Calculated properties

HfPtS3Se in Pm, sheet, 2 layers
functional: HSE03
calculated VBM–CBM gap: 1.19 eV

Na₂ThF₆ (101̄0) in P321, film thickness 5.2 Å
functional: HSE06 hybrid DFT
calculated VBM–CBM gap: 8.10 eV